{"formula": "Hf0.5Zr0.5O2 in the orthorhombic Pbcn structure with 6.25% Ba and 6.25% W substitution on the cation sublattice", "case": "fully relaxed, single Hf14Zr14Ba2W2O64 SQS", "xc": "r2SCAN+rVV10", "average QTAIM atomic charge of Ba [e]": 1.56, "average QTAIM atomic charge of Hf [e]": 2.72, "average QTAIM atomic charge of Zr [e]": 2.69, "average QTAIM atomic charge of W [e]": 3.14, "average QTAIM atomic charge of O [e]": -1.33}